Calculated properties

Calculations on Sc4Ir2Ga (R-3m) with r2SCAN meta-GGA yield a Bader partial charge averaged over Sc sites of 1.53 e, a Bader partial charge averaged over Ir sites of -2.63 e and a Bader partial charge averaged over Ga sites of -0.86 e.

Calculations on In2SnBi (P4mm) with r2SCAN+rVV10 yield a Bader partial charge averaged over In sites of 0.05 e, a Bader partial charge averaged over Sn sites of -0.02 e and a Bader partial charge averaged over Bi sites of -0.09 e.

Calculations on HfZrNiSi2 (C2/m) with r2SCAN meta-GGA yield a Bader partial charge averaged over Hf sites of 1.39 e, a Bader partial charge averaged over Zr sites of 1.52 e, a Bader partial charge averaged over Ni sites of -0.89 e and a Bader partial charge averaged over Si sites of -1.01 e.

Calculations on Ag3OsBr6Cl2 (C2/m) with r2SCAN+rVV10 yield a Bader partial charge averaged over Ag sites of 0.62 e, a Bader partial charge averaged over Os sites of 1.17 e, a Bader partial charge averaged over Br sites of -0.33 e and a Bader partial charge averaged over Cl sites of -0.53 e.

Calculations on Bi₂Sc₃Se (No. 70) with r2SCAN meta-GGA yield a Bader partial charge averaged over Sc sites of 1.56 e, a Bader partial charge averaged over Bi sites of -1.57 e and a Bader partial charge averaged over Se sites of -1.54 e.

With r2SCAN meta-GGA, we obtain for Al₂Pt₉Nb (No. 123) a Bader partial charge averaged over Nb sites of 1.75 e, a Bader partial charge averaged over Pt sites of -0.66 e and a Bader partial charge averaged over Al sites of 2.11 e.

Calculations on Np2Ir3Zn (R-3m) with r2SCAN meta-GGA yield a Bader partial charge averaged over Np sites of 1.34 e, a Bader partial charge averaged over Ir sites of -0.99 e and a Bader partial charge averaged over Zn sites of 0.29 e.

Calculations on Ga₂Au₈Ca (No. 12) with r2SCAN meta-GGA yield a Bader partial charge averaged over Ca sites of 1.43 e, a Bader partial charge averaged over Au sites of -0.36 e and a Bader partial charge averaged over Ga sites of 0.73 e.

Calculations on Ca5Ir2 (C2/c) with r2SCAN meta-GGA yield a Bader partial charge averaged over Ca sites of 1.19 e and a Bader partial charge averaged over Ir sites of -2.98 e.

Calculations on WFe4Ru (F-43m) with r2SCAN meta-GGA yield a Bader partial charge averaged over W sites of 0.52 e, a Bader partial charge averaged over Fe sites of -0.01 e and a Bader partial charge averaged over Ru sites of -0.47 e.

With r2SCAN meta-GGA, we obtain for In₂ZnIr (No. 194) a Bader partial charge averaged over Ir sites of -1.39 e, a Bader partial charge averaged over Zn sites of 0.33 e and a Bader partial charge averaged over In sites of 0.53 e.

With r2SCAN+U, we obtain for VBe₂TlF₈ (No. 148) a Bader partial charge averaged over Tl sites of 0.92 e, a Bader partial charge averaged over Be sites of 1.78 e, a Bader partial charge averaged over V sites of 2.17 e and a Bader partial charge averaged over F sites of -0.83 e.

Calculations on C₁₆H₁₆O₅ (No. 5) with r2SCAN+rVV10 yield a Bader partial charge averaged over C sites of 0.27 e, a Bader partial charge averaged over H sites of 0.09 e and a Bader partial charge averaged over O sites of -1.17 e.

Calculations on Sn₃Se₂S (No. 164) with r2SCAN+rVV10 yield a Bader partial charge averaged over Sn sites of 0.96 e, a Bader partial charge averaged over Se sites of -0.92 e and a Bader partial charge averaged over S sites of -1.04 e.

With r2SCAN meta-GGA, we obtain for RuMo₅Nb₆ (No. 71) a Bader partial charge averaged over Nb sites of 0.69 e, a Bader partial charge averaged over Mo sites of -0.56 e and a Bader partial charge averaged over Ru sites of -1.34 e.

With r2SCAN meta-GGA, we obtain for PtIrGe₆S₂ (No. 2) a Bader partial charge averaged over Ir sites of -0.85 e, a Bader partial charge averaged over Pt sites of -0.86 e, a Bader partial charge averaged over Ge sites of 0.59 e and a Bader partial charge averaged over S sites of -0.91 e.

With r2SCAN meta-GGA, we obtain for MgCa₄Sr₁₅ (No. 123) a Bader partial charge averaged over Sr sites of 0.49 e, a Bader partial charge averaged over Ca sites of -1.35 e and a Bader partial charge averaged over Mg sites of -2.01 e.

With r2SCAN+U+rVV10, we obtain for Cs3Cu2HgCl9 (P-3m1) a Bader partial charge averaged over Cs sites of 0.87 e, a Bader partial charge averaged over Cu sites of 0.91 e, a Bader partial charge averaged over Hg sites of 0.95 e and a Bader partial charge averaged over Cl sites of -0.60 e.

With r2SCAN meta-GGA, we obtain for CuNa₄KO₂Se (No. 123) a Bader partial charge averaged over K sites of 0.75 e, a Bader partial charge averaged over Na sites of 0.84 e, a Bader partial charge averaged over Cu sites of 0.28 e, a Bader partial charge averaged over O sites of -1.40 e and a Bader partial charge averaged over Se sites of -1.60 e.

With r2SCAN meta-GGA, we obtain for PbTeF₆ (No. 14) a Bader partial charge averaged over Pb sites of 1.66 e, a Bader partial charge averaged over Te sites of 2.79 e and a Bader partial charge averaged over F sites of -0.74 e.

Calculations on Pt₃PdLa₂P₄ (No. 115) with r2SCAN meta-GGA yield a Bader partial charge averaged over La sites of 1.67 e, a Bader partial charge averaged over Pd sites of -0.25 e, a Bader partial charge averaged over Pt sites of -0.65 e and a Bader partial charge averaged over P sites of -0.28 e.

Calculations on C₁₂H₁₀Cl₂N₆S₂Zn (No. 15) with r2SCAN+rVV10 yield a Bader partial charge averaged over Zn sites of 1.18 e, a Bader partial charge averaged over C sites of 0.23 e, a Bader partial charge averaged over N sites of -1.30 e, a Bader partial charge averaged over H sites of 0.24 e, a Bader partial charge averaged over S sites of 1.48 e and a Bader partial charge averaged over Cl sites of -0.69 e.

Calculations on CsIn2NpBr6 (R3) with r2SCAN+U yield a Bader partial charge averaged over Cs sites of 0.87 e, a Bader partial charge averaged over In sites of 0.75 e, a Bader partial charge averaged over Np sites of 1.99 e and a Bader partial charge averaged over Br sites of -0.73 e.

With r2SCAN meta-GGA, we obtain for CuPd₄Ni₃ (No. 12) a Bader partial charge averaged over Ni sites of 0.30 e, a Bader partial charge averaged over Pd sites of -0.28 e and a Bader partial charge averaged over Cu sites of 0.23 e.